Calculated properties

At the hybrid DFT (HSE06) level, MgV2ZrO6 [R3] shows a calculated HOMO-LUMO gap of 2.250 eV and a maximum site-projected spin moment of 1.664 μ_B.
At the MS2 level, chalcopyrite CdGeAs₂ [#122] shows a calculated HOMO-LUMO gap of 0.051 eV.
According to HISS, tiemannite (HgSe) has a calculated HOMO-LUMO gap of 0.144 eV.
According to hybrid DFT (HSE06), a Ni(Si) center (site 1 of 3) in open-framework Si (Si24) (on 1 of 36 sublattice sites) has a calculated HOMO-LUMO gap of 0.426 eV.
According to DD-r²SCANH, Na substituting for Mg (site 1 of 3) in wadsleyite (Mg2SiO4) [Imma] (1 in 8) has a calculated HOMO-LUMO gap of 0.000 eV, a total spin moment per cell of 1 μ_B and a maximum site-projected spin moment of 0.372 μ_B.
At the GFN1-xTB (tight binding) level, a neutral Si vacancy (site 2 of 5) in Ge5Si7 [P2] (48-atom cell) shows a calculated HOMO-LUMO gap of 0.000 eV.
At the rev-vdW-DF2 level, a v(Te)⁰ center (site 2 of 3) in hexagonal WMo₂Te₆ [#187] (supercell of 36 atoms) shows a calculated HOMO-LUMO gap of 0.173 eV.
At the hybrid DFT (HSE06) level, an As(Te) center (site 1 of 5) in trigonal Cd₆STe₅ [#156] (on 1 of 15 sublattice sites) shows a calculated HOMO-LUMO gap of 0.000 eV.
At the optB88-vdW level, a Ba(La) center (site 2 of 3) in hexagonal La₇Rh₃ [#186] (on 1 of 28 sublattice sites) shows a calculated HOMO-LUMO gap of 0.000 eV.
According to DD-r²SCANH, a Te(I)⁰ center in monoclinic BiTeO₃I [#14] (supercell of 24 atoms) has a calculated HOMO-LUMO gap of 1.984 eV, a total spin moment per cell of 1 μ_B and a maximum site-projected spin moment of 0.614 μ_B.
According to DFT (r2SCAN), trigonal Ta₆NbVC₄ [#156] has a calculated HOMO-LUMO gap of 0.000 eV.
At the DD-r²SCANH level, a v(N)⁰ center (next to 3 Ge and 1 Si) in rhombohedral ZrGe₄SiN₈ [#160] (supercell of 28 atoms) shows a calculated HOMO-LUMO gap of 0.000 eV and a maximum site-projected spin moment of 0.136 μ_B.
At the hybrid DFT (HSE06) level, a Co(Ta) center in monoclinic Zn₃Ta₂O₈ [#15] (on 1 of 4 sublattice sites) shows a calculated HOMO-LUMO gap of 2.098 eV, a total spin moment per cell of 2 μ_B and a maximum site-projected spin moment of 0.977 μ_B.
According to SG4, hexagonal Ta₅Nb₂N₇ [#187] has a calculated HOMO-LUMO gap of 0.000 eV.
According to DFT (PBEsol), a Ti(Nb) center (site 2 of 4) in triclinic VNb₄O₁₂ [#1] (on 1 of 8 sublattice sites) has a calculated HOMO-LUMO gap of 0.000 eV.
At the r²SCAN+rVV10 level, a v(Sn)⁰ center (site 3 of 6) in trigonal Sn₆GeSi₅ [#156] (supercell of 36 atoms) shows a calculated HOMO-LUMO gap of 0.000 eV.
At the TM level, a Nᵢ⁰ center in pyrite-type PdN₂ [#205] (supercell of 48 atoms) shows a calculated HOMO-LUMO gap of 0.000 eV.
According to DFT (LDA), a Sb(Sn) center in orthorhombic Na₂ZnSn₂S₆ [#43] (on 1 of 8 sublattice sites) has a calculated HOMO-LUMO gap of 0.000 eV.
At the DD-PBE0 level, a Si(P) center in monoclinic Cd₃PI₃ [#6] (on 1 of 4 sublattice sites) shows a calculated HOMO-LUMO gap of 0.937 eV, a total spin moment per cell of 1 μ_B and a maximum site-projected spin moment of 0.253 μ_B.
At the DFT (PBEsol) level, a Si(Ge) center (site 2 of 2) in tetragonal KNaAl₂Ge₂ [#99] (with 12.5% silicon) shows a calculated HOMO-LUMO gap of 0.000 eV.
According to GAM, a v(Sc)⁰ center in orthorhombic Sc₂Te₃ [#71] (supercell of 45 atoms) has a calculated HOMO-LUMO gap of 0.000 eV.
According to rVV10, a v(Pb)⁰ center in trigonal La₂PbI₂ [#164] (supercell of 35 atoms) has a calculated HOMO-LUMO gap of 0.000 eV.
According to DFT (PBEsol), orthorhombic In₇FeP₈ [#42] (near configuration) has a calculated HOMO-LUMO gap of 0.000 eV.
At the r²SCAN+D3(BJ)-ATM level, a Nb(Sc) center in tetragonal ScZrRuIn [#99] (on 1 of 8 sublattice sites) shows a calculated HOMO-LUMO gap of 0.000 eV.